DFT results

Compound & Space group & Case & Method & Remark & Result \\
\hline
LiMgPtAs & F-43m & - & PET-MAD-S 1.6 (machine-learned potential) & - & modulus of rigidity (Hill average) 23.33 GPa; Hill-averaged Young's modulus 63.92 GPa; C11 86.55 GPa; C12 79.32 GPa; C44 61.53 GPa; ν_H 0.370 \\
BeCd5Se2Te4 & P3m1 & - & PET-OMat-S (machine-learned potential) & - & bulk modulus K 39 GPa \\
PdIn2 & I4/mcm & +1.6% biaxial strain in the (100) plane & LDA & - & D(E) averaged from about 0.2 eV below to about 0.2 eV above E_F 0.389 states/eV per atom \\
Ca4O4BrCl3 & Cm & - & rVV10 & - & volume per atom 20.2 Å³ per atom \\
Pb4STe3 & C2/m & -1.5% uniaxial strain along [010] & GFN1-xTB (tight binding) & - & E_strained − E_unstrained 1.077 meV/atom; uniaxial stress (+ tensile, − compressive) -0.825 GPa \\
NbIO4F2 & P1 & - & rVV10 & doubtful: the cell and its end members may not have kept one structure & alloy formation enthalpy from the Cc parent compounds IO2F and NbO2F -4.509 meV/atom \\
FrLuS2 & P63/mmc & - & r2SCAN+D3(BJ) & - & volume per atom 28.1 Å³ per atom \\
CaAuAs & P63mc & - & rSCAN & - & volume per atom 22.5 Å³ per atom \\